Simulation summary

DFT-PBEsol run on TiSi2 (titanium disilicide) (#70), Ag randomly substituted for Ti, defect-to-lattice-site ratio 11.9:100, corresponding to 36% of the titanium positions finished: minimum Ag–Ag nearest-neighbor distance = 2.87 Å, minimum Ag–Ti nearest-neighbor distance = 2.89 Å, minimum Ag–Si nearest-neighbor distance = 2.41 Å, minimum Ti–Ti nearest-neighbor distance = 3.11 Å, minimum Ti–Si nearest-neighbor distance = 2.46 Å, minimum Si–Si nearest-neighbor distance = 2.35 Å